Compound & Case & Theory & Remark & Result \\
\hline
SiO₂(101) (α-cristobalite) with a surface hydroxyl density of 4.9 nm⁻² in the form of single silanols & etch step (*O)3Si(OH) + HF(g) + H2O(g) → (*O)2SiF(OH) + *OH + H2O(g) (HF breaking the Si-O back bond, with H2O as the proton's relay), surface unit cell of 1.63 nm² & r2SCAN+rVV10 & - & transition-state Bader charge of the reacting Si atom 3.36 e; transition-state Bader charge of the reacting F atom -0.86 e \\
β-Si3N4(0001) with 6.0 NH2 and 6.0 NH per nm² & etch step (*N)SiF3 + NH3(g) → *NH + SiF3(NH2)(g) (NH3 breaking the last Si-N back bond; once the site has reacted with 2 HF), 1.50 nm² cell & r2SCAN+rVV10 & the saddle covers only a later part of the step & transition-state Bader charge of the reacting Si atom 3.32 e; transition-state Bader charge of the reacting H atom 0.48 e \\